compound & case & functional & remark & isotropic Fe-57 hyperfine coupling constant of the atom with the largest spin density, charge state +2 [MHz] \\
\hline
extra iron atom in an interstitial position near the (001) Si/SiO$_{2}$ boundary (atomistic model 2) & 1.5 Å into the Si from interface 1, bonded to 4 O at charge +2, bonded to 6 Si at charge -2 & HSE & one site in one model; the defect moves or rebonds away from this site; its depth differs with its charge; this method missed its lab check & -25.5 \\